compound & symmetry & case & theory & ionization energy [eV] \\
\hline
(110) orthorhombic Sr$_{2}$HgAsSb surface & Cmc2$_{1}$ & film thickness 8.8 Å & BEEF-vdW & 3.2 \\